Calculated properties

Within LDA + Landauer transport, the Co-decorated Σ9 [1-10] (221) symmetrical tilt GB in CsCl-type RuAl (Co on Al sites) (3.75 solutes per nm² of boundary) (remark: the same calculation in r2SCAN missed its lab check on pure metals' clean boundaries; what a magnetic solute adds depends strongly on the functional; may not be converged) is found to have an increase in resistance-area product over the clean boundary of 0.358 fΩ m², an area-specific resistance of 1.17 fΩ m², an average reflection probability R of 61.8 % and a G/A (Landauer) of 0.5268 ×10¹⁵ S/m².
Within r2SCAN + Landauer transport, P at the Σ19 (331)[1-10] symmetric tilt grain boundary in fcc Cu (Cu-site substitution, solute areal density 3.59 nm⁻²) (remark: this method missed its lab check on pure metals' clean boundaries; may not be converged) is found to have an increase in resistance-area product over the clean boundary of 0.196 fΩ m², an area-specific resistance of 0.450 fΩ m², an average reflection probability R of 34.2 % and a G/A (Landauer) of 0.7601 ×10¹⁵ S/m².
Within LAK + Landauer transport, Mg at the (10-13)[1-210] symmetric tilt grain boundary in hcp Ru (substituting for Ru, 2.25 solute atoms per nm²) (remark: the same calculation in r2SCAN missed its lab check on pure metals' clean boundaries; may not be converged) is found to have an increase in resistance-area product over the clean boundary of 0.194 fΩ m², an area-specific resistance of 0.513 fΩ m², an average reflection probability R of 47.5 % and a G/A (Landauer) of 0.9265 ×10¹⁵ S/m².
Within PBEsol + Landauer transport, Ti-decorated Σ3 (112)[1-10] coherent twin boundary of bcc W (W-site substitution, solute areal density 8.13 nm⁻²) (remark: the same calculation in r2SCAN missed its lab check on pure metals' clean boundaries; the solute hardly binds there; the solute's site lies off the boundary plane; the solute changed the boundary's structure; the functionals differ widely on the added resistance; may not be converged) is found to have an increase in resistance-area product over the clean boundary of 0.12 fΩ m², an area-specific resistance of 1.08 fΩ m², an average reflection probability R of 50.0 % and a G/A (Landauer) of 0.4609 ×10¹⁵ S/m².
Within PBEsol + Landauer transport, the fcc Ir Σ7(321)[-111] symmetric tilt GB with Cu solute (Ir-site substitution, solute areal density 3.62 nm⁻²) (remark: the same calculation in r2SCAN missed its lab check on pure metals' clean boundaries; may not be converged) is found to have an increase in resistance-area product over the clean boundary of 0.162 fΩ m², an area-specific resistance of 0.886 fΩ m², an average reflection probability R of 64.1 % and a G/A (Landauer) of 0.7238 ×10¹⁵ S/m².
Within PBEsol + Landauer transport, the Mn-decorated Σ9 [1-10] (221) symmetrical tilt GB in CsCl-type NiAl (Mn on Al sites) (1.35 solutes per nm² of boundary) (remark: the same calculation in r2SCAN missed its lab check on pure metals' clean boundaries; a lower structure may exist; what a magnetic solute adds depends strongly on the functional; may not be converged) is found to have an increase in resistance-area product over the clean boundary of 0.030 fΩ m², an area-specific resistance of 1.09 fΩ m², an average reflection probability R of 53.8 % and a G/A (Landauer) of 0.4919 ×10¹⁵ S/m².
the Σ3 (112)[1-10] symmetric tilt grain boundary in L1₂ Al<sub>3</sub>Sc with Cl at the Al site (1.22 solutes per nm² of boundary) was studied in LAK + Landauer transport (remark: the same calculation in r2SCAN missed its lab check on pure metals' clean boundaries; may not be converged), where its increase in resistance-area product over the clean boundary equals 0.22 fΩ m², its area-specific resistance equals 1.99 fΩ m², its average reflection probability R equals 52.8 % and its G/A (Landauer) equals 0.2650 ×10¹⁵ S/m².
Ag at the Σ9 (114)[1-10] symmetric tilt grain boundary in fcc Rh (substituting for Rh, 3.26 solute atoms per nm²) was studied in PBEsol + Landauer transport (remark: the same calculation in r2SCAN missed its lab check on pure metals' clean boundaries; may not be converged), where its increase in resistance-area product over the clean boundary equals 0.159 fΩ m², its area-specific resistance equals 0.578 fΩ m², its average reflection probability R equals 57.7 % and its G/A (Landauer) equals 0.9971 ×10¹⁵ S/m².
Within LAK + Landauer transport, Mg at the Σ13 (431)[-111] symmetric tilt grain boundary in bcc Mo (substituting for Mo, 3.95 solute atoms per nm²) (remark: the same calculation in r2SCAN missed its lab check on pure metals' clean boundaries; may not be converged) is found to have an increase in resistance-area product over the clean boundary of 0.184 fΩ m², an area-specific resistance of 1.05 fΩ m², an average reflection probability R of 54.4 % and a G/A (Landauer) of 0.5192 ×10¹⁵ S/m².
P substituting for Al at the Σ5 (310)[001] symmetric tilt grain boundary in θ-CuAl2 (2.2 solutes per nm² of boundary) was studied in r2SCAN + Landauer transport (remark: this method missed its lab check on pure metals' clean boundaries; may include another fault beside the boundary; may not be converged), where its increase in resistance-area product over the clean boundary equals 0.218 fΩ m², its area-specific resistance equals 0.720 fΩ m², its average reflection probability R equals 40.0 % and its G/A (Landauer) equals 0.5551 ×10¹⁵ S/m².
Within PBEsol + Landauer transport, the N-containing (101) twin boundary of NiSi (structure type MnP, N in interstitial positions) (0.99 solutes per nm² of boundary) (remark: the same calculation in r2SCAN missed its lab check on pure metals' clean boundaries; a lower structure may exist; may not be converged) is found to have an increase in resistance-area product over the clean boundary of 0.67 fΩ m² and an area-specific resistance of 2.27 fΩ m².
Within PBEsol + Landauer transport, P substituting for Co at the Σ3 (112)[1-10] symmetric tilt grain boundary in fluorite CoSi2 (0.96 solute atoms per nm²) (remark: the same calculation in r2SCAN missed its lab check on pure metals' clean boundaries; may not be converged) is found to have an increase in resistance-area product over the clean boundary of -0.28 fΩ m², an area-specific resistance of 1.32 fΩ m², an average reflection probability R of 51.9 % and a G/A (Landauer) of 0.3932 ×10¹⁵ S/m².
O at the Σ5 (210)[001] symmetric tilt grain boundary of Al (fcc) (interstitial occupancy, solute areal density of 2.8×10¹⁴ cm⁻²) was studied in r2SCAN + Landauer transport (remark: this method missed its lab check on pure metals' clean boundaries; may not be converged), where its increase in resistance-area product over the clean boundary equals 0.149 fΩ m², its area-specific resistance equals 0.585 fΩ m², its average reflection probability R equals 45.3 % and its G/A (Landauer) equals 0.7732 ×10¹⁵ S/m².